At the optB88-vdW level, the point defect Hf_Bi in Bi2O2Te (I4/mmm, no. 139) (1 of 10 replaced) shows a theoretical occupied-unoccupied gap of 0.000 eV.